Calculated properties

crystal & symmetry & system & functional & remark & work function [eV] \\
\hline
Sc$_{5}$PS$_{4}$ (001) surface & Immm, No. 71 & 9.1 Å film & hybrid DFT (HSE06) & - & 3.0 \\
AuCu3-type YPd$_{3}$ (111) surface & - & 7.0 Å film & MS1 & - & 4.0 \\
Au$_{3}$InSbBi (010) surface & P2$_{1}$/m, No. 11 & 8.2 Å film & GAM & - & 3.8 \\
Co-Ni compound Co$_{2}$Ni$_{3}$ & I4/mmm, No. 139 & (110) surface, 6.9 Å film & WC & - & 4.5 \\
Ca-Zn-Al compound Ca$_{2}$Zn$_{3}$Al & P6$_{3}$/mmc, No. 194 & (10$\bar{1}$0) surface, 4.8 Å film & DFT (LDA) & - & 1.8 \\
Ca-Sc-Zn-Ga compound CaScZnGa & - & (110)-oriented film, about 7 Å thick, with La for the outermost Ca & DFT (r2SCAN) & - & 3.1 \\
cobalt osmium fluoride CoOsF$_{6}$ & R$\bar{3}$, No. 148 & (11$\bar{2}$0) surface, 5.2 Å film & DFT-PBEsol & - & 6.7 \\
Ir-Rh-Al compound IrRhAl$_{2}$ & Fm$\bar{3}$m, No. 225 & (110) surface, 8.4 Å film & BEEF-vdW & - & 5.2 \\
lanthanum gallium telluride La$_{2}$GaTe & Cmcm, No. 63 & (001) surface, 17.4 Å film & DFT-PBEsol & - & 2.9 \\
Ba-Pt-Pd-In compound BaPtPdIn$_{2}$ & P4/nmm, No. 129 & (100) surface, 7.1 Å film & MS0 & doubtful: the cells may differ in a second way, such as a distortion that only some of them made, so their differences needn't come from the stated change & 3.5 \\
BaAu3Si & I4mm & (100) surface, 9.3 Å film & HSEsol+SOC & - & 3.7 \\
Sc-Ni-Zn compound ScNi$_{2}$Zn & P4/mmm, No. 123 & (110) surface, 11.0 Å film & hybrid DFT (HSE06) & - & 4.1 \\
sodium iridium oxide Na$_{2}$IrO$_{4}$ & C2/m, No. 12 & (001) surface, 5.2 Å film & DFT (r2SCAN) & - & 4.5 \\
LaFeO3 & R-3c & (11-20) surface, 10.9 Å film & DFT-PBEsol & - & 4.3 \\
Sr-Ga-Bi compound Sr$_{4}$GaBi & C2/c, No. 15 & (110) surface, 15.1 Å film & HSE12 & doubtful: a label or description may not fit the structure that was computed & 2.4 \\
rhodium germanide Rh$_{5}$Ge$_{3}$ & Pbam, No. 55 & (100) surface, 5.4 Å film & r2SCAN+D3(BJ)-ATM & - & 4.6 \\
Nb-Ni compound NbNi$_{2}$ & - & (001)-oriented film, about 11 Å thick (on the ordered crystal's own axes) & hybrid DFT (HSE06) & - & 4.6 \\
magnesium tantalum germanide MgTaGe & - & (001)-oriented film, about 14 Å thick (on the ordered crystal's own axes), with In for the outermost Mg & HISS & - & 4.5 \\
CN (010) surface & Pnnm, No. 58 & 7.9 Å film & DFT (r2SCAN) & doubtful & 4.4 \\
Nb-V-Pd compound Nb$_{6}$VPd & I4/mmm, No. 139 & (100) surface, 4.6 Å film & DFT-PBEsol & - & 4.4 \\
Zr5AlPb2 & I4/mcm & (101) surface, 9.9 Å film & hybrid DFT (HSE06) & - & 3.6 \\
CrB-type ScGa (100) surface & - & 4.0 Å film & hybrid DFT (HSE06) & - & 3.3 \\
La-Au-Ga-Al compound LaAuGaAl$_{2}$ & Imm2, No. 44 & (100) surface, 6.5 Å film & r2SCAN+SOC & - & 3.9 \\
LaZnNiGe2 & I-4m2 & (100) surface, 6.2 Å film & DFT (LDA) & - & 4.1 \\
L12 NbRh$_{3}$ (111) surface & - & 6.7 Å film & HSE12+SOC & - & 5.1 \\
strontium indium germanide Sr$_{3}$In$_{4}$Ge$_{2}$ & C2/m, No. 12 & (010) surface, 9.2 Å film & DFT (r2SCAN) & - & 3.8 \\
Ti3Zn2Ga & Cmmm & (100) surface, 4.0 Å film & r2SCAN+SOC & - & 3.9 \\
Ti-Ga-Al compound Ti$_{3}$GaAl$_{2}$ & C2/m, No. 12 & (100) surface, 16.9 Å film & DFT (r2SCAN) & - & 4.0 \\
MgGa5 & C2/m & (110) surface, 11.0 Å film & DFT (LDA) & - & 4.4 \\
TaW6 & R-3 & (10-10) surface, 10.3 Å film & DFT-PBEsol & - & 4.6 \\
Hf$_{2}$CBi (11$\bar{2}$0) surface & P6$_{3}$/mmc, No. 194 & 8.5 Å film & r2SCAN+SOC & - & 4.1 \\
Ta-W-Mo compound TaW$_{5}$Mo$_{4}$ & P4/mmm, No. 123 & (110) surface, 6.7 Å film & rev-vdW-DF2 & - & 5.1 \\